Simulation summary

When HfZrNb2N4 in Pmm2 (+2% biaxial strain in the (001) plane, other dimensions held) is calculated with optB88-vdW, the density of states within about 0.2 eV of the Fermi level is 0.449 states/eV per atom.

We ran RPBE on tetragonal Pb2RuZrO6 in I4/m and found that its density of states within about 0.2 eV of the Fermi level is 0.283 states/eV per atom, its spin polarisation near the Fermi level is -89.78 % and its largest spin moment on one atom is 1.331 μB.

When B2 WMo in Pm-3m is calculated with r2SCAN meta-GGA, the density of states within about 0.2 eV of the Fermi level is 0.469 states/eV per atom.

We ran DFT (PBEsol) on orthorhombic ScGe in Cmcm ((100) biaxial strain, ε = -0.5%) and found that its density of states within about 0.2 eV of the Fermi level is 0.496 states/eV per atom, its mean Fermi velocity is 4.461 10⁵ m/s, its energy relative to the unstrained cell is 0.678 meV/atom and its mean in-plane stress, positive in tension is -0.980 GPa.

When cubic LiPtIn2 in Fm-3m is calculated with rSCAN, the density of states within about 0.2 eV of the Fermi level is 0.231 states/eV per atom and the mean Fermi velocity is 11.81 10⁵ m/s.

When cubic CoCu2 in Fm-3m is calculated with DFT-LDA, the density of states within about 0.2 eV of the Fermi level is 1.798 states/eV per atom, the mean Fermi velocity is 1.353 10⁵ m/s, the spin polarisation near the Fermi level is -75.14 %, the elastic constant C11 is 145.9 GPa, the elastic constant C12 is 146.9 GPa and the elastic constant C44 is 1.24 GPa.

When PdNiSi4 in R-3m (on the lattice of CoNiSi4) is calculated with DFT (PBEsol), the density of states within about 0.2 eV of the Fermi level is 0.315 states/eV per atom.

We ran DFT-LDA on rhombohedral InPbTe in R-3m (at a pressure of 1.5 GPa) and found that its density of states within about 0.2 eV of the Fermi level is 0.134 states/eV per atom.

When rhombohedral AgHfS2 in R3m is calculated with WC, the density of states within about 0.2 eV of the Fermi level is 0.411 states/eV per atom and the mean Fermi velocity is 4.888 10⁵ m/s.

We ran vdW-DF-cx on tetragonal MoTiTe4 in P4/mmm ((001) biaxial strain, ε = +0.75%) and found that its density of states within about 0.2 eV of the Fermi level is 1.144 states/eV per atom, its spin polarisation near the Fermi level is 1.87 % and its largest spin moment on one atom is 1.247 μB.

When monoclinic Ti4Si3Ge in P2/m is calculated with PW91, the density of states within about 0.2 eV of the Fermi level is 0.516 states/eV per atom.

When orthorhombic HfZrW2P4 in Pmm2 ((010) biaxial strain, ε = -2.25%) is calculated with DFT (PBE) (remark: doubtful), the density of states within about 0.2 eV of the Fermi level is 0.130 states/eV per atom.

We ran DFT (PBE) on Ti3MoN2 in Imm2 (-3% biaxial strain in the (001) plane) and found that its density of states within about 0.2 eV of the Fermi level is 0.648 states/eV per atom, its energy relative to the unstrained cell is 34.21 meV/atom and its mean in-plane stress, positive in tension is -15.77 GPa.

When orthorhombic Sn2Cd2Se3Te in Pmmm ((001) plane strained biaxially by +2.25%, remaining dimensions unchanged) is calculated with DFT (PBE), the density of states within about 0.2 eV of the Fermi level is 0.194 states/eV per atom and the mean in-plane stress, positive in tension is 2.324 GPa.

When rutile TeO2 is calculated with MS2, the density of states within about 0.2 eV of the Fermi level is 0.058 states/eV per atom.

We ran vdW-DF-cx on orthorhombic Nb2AsP in Imm2 (sheared by +3% between the [010] and [100] axes) (remark: doubtful) and found that its density of states within about 0.2 eV of the Fermi level is 0.177 states/eV per atom and its mean Fermi velocity is 3.059 10⁵ m/s.

When trigonal ScInSiS in P3m1 is calculated with PBE+D3(BJ) (remark: doubtful), the density of states within about 0.2 eV of the Fermi level is 0.181 states/eV per atom.

We ran AM05 on B1 LaS (at a pressure of 3 GPa) and found that its density of states within about 0.2 eV of the Fermi level is 0.531 states/eV per atom and its mean Fermi velocity is 7.361 10⁵ m/s.

When infinite-layer CaFeO2 in P4/mmm is calculated with SCAN, the density of states within about 0.2 eV of the Fermi level is 0.310 states/eV per atom, the mean Fermi velocity is 4.039 10⁵ m/s, the spin polarisation near the Fermi level is -65.72 % and the largest spin moment on one atom is 3.251 μB.

When WMoSiN in Pmm2 (+3% uniaxial strain along [010], other dimensions held) is calculated with DFT (PBE), the density of states within about 0.2 eV of the Fermi level is 0.410 states/eV per atom, the mean Fermi velocity is 3.794 10⁵ m/s, the energy relative to the unstrained cell is 12.18 meV/atom and the uniaxial stress, positive in tension is 9.971 GPa.

We ran DFT-LDA on orthorhombic VWGeSi3 in Amm2 and found that its density of states within about 0.2 eV of the Fermi level is 0.340 states/eV per atom.

We ran DFT (PBEsol) on rhombohedral CoNiO2 in R-3m ((0001) plane strained biaxially by -3.6%, remaining dimensions unchanged) and found that its density of states within about 0.2 eV of the Fermi level is 0.487 states/eV per atom, its mean Fermi velocity is 1.775 10⁵ m/s, its spin polarisation near the Fermi level is -97.47 %, its largest spin moment on one atom is 2.212 μB, its energy relative to the unstrained cell is 32.11 meV/atom and its mean in-plane stress, positive in tension is -17.87 GPa.

When trigonal CSi5 in P3m1 is calculated with DFT-LDA, the density of states within about 0.2 eV of the Fermi level is 0.138 states/eV per atom.

We ran DFT (PBEsol) on trigonal GeSi4C4Sn in P3m1 and found that its density of states within about 0.2 eV of the Fermi level is 0.142 states/eV per atom.

When orthorhombic AgIn2Sn2 in Fmm2 is calculated with DFT (PBEsol), the density of states within about 0.2 eV of the Fermi level is 0.465 states/eV per atom.

When a two-dimensional crystal of Ge is calculated with DFT (PBE), the density of states within about 0.2 eV of the Fermi level is 0.144 states/eV per atom.

When hexagonal TiReTe4 in P-6m2 is calculated with rev-vdW-DF2, the density of states within about 0.2 eV of the Fermi level is 0.716 states/eV per atom.

We ran DFT (PBE) on monoclinic VPtSe2Te2 in Pm (remark: doubtful) and found that its density of states within about 0.2 eV of the Fermi level is 0.276 states/eV per atom and its spin polarisation near the Fermi level is 44.87 %.

We ran DFT (PBE) on Sn3CGe2 in I-4m2 (+2.25% biaxial strain in the (001) plane, other dimensions held) and found that its density of states within about 0.2 eV of the Fermi level is 0.198 states/eV per atom, its energy relative to the unstrained cell is 9.776 meV/atom and its mean in-plane stress, positive in tension is 2.732 GPa.

When trigonal Hf4Mo2BN in P-3m1 is calculated with LAK, the density of states within about 0.2 eV of the Fermi level is 0.904 states/eV per atom.

When tetragonal HgBiO2 in P4mm (at a pressure of 2 GPa) is calculated with revPBE, the density of states within about 0.2 eV of the Fermi level is 0.978 states/eV per atom and the mean Fermi velocity is 1.652 10⁵ m/s.

When HfZrN2 in Pmmn is calculated with SCAN, the density of states within about 0.2 eV of the Fermi level is 0.254 states/eV per atom.